amorphous La50Al40Hf10 oxynitride with 31% N by r2SCAN+rVV10 (remark: a learned potential made the glass) -> harmonic heat capacity (100 K) 0.166 J/(g K), harmonic heat capacity (150 K) 0.241 J/(g K), harmonic heat capacity (200 K) 0.299 J/(g K), harmonic heat capacity (250 K) 0.342 J/(g K), harmonic heat capacity (300 K) 0.374 J/(g K), harmonic heat capacity (400 K) 0.415 J/(g K)
SiO2-Al2O3-P2O5 glass (molar ratio 70.1:20.1:9.7) by r2SCAN+rVV10 (remark: a learned potential made the glass) -> harmonic heat capacity (100 K) 0.266 J/(g K), harmonic heat capacity (150 K) 0.419 J/(g K), harmonic heat capacity (200 K) 0.548 J/(g K), harmonic heat capacity (250 K) 0.656 J/(g K), harmonic heat capacity (300 K) 0.746 J/(g K), harmonic heat capacity (400 K) 0.882 J/(g K)
Si0.65B0.35O0.64N0.79 glass by r2SCAN+rVV10 (remark: a learned potential made the glass) -> harmonic heat capacity (100 K) 0.207 J/(g K), harmonic heat capacity (150 K) 0.361 J/(g K), harmonic heat capacity (200 K) 0.504 J/(g K), harmonic heat capacity (250 K) 0.632 J/(g K), harmonic heat capacity (300 K) 0.743 J/(g K), harmonic heat capacity (400 K) 0.916 J/(g K)
TiO2-doped ZrO2 glass (5 mol% TiO2) by r2SCAN+rVV10 (remark: a learned potential made the glass) -> harmonic heat capacity (100 K) 0.173 J/(g K), harmonic heat capacity (150 K) 0.279 J/(g K), harmonic heat capacity (200 K) 0.362 J/(g K), harmonic heat capacity (250 K) 0.423 J/(g K), harmonic heat capacity (300 K) 0.467 J/(g K), harmonic heat capacity (400 K) 0.522 J/(g K)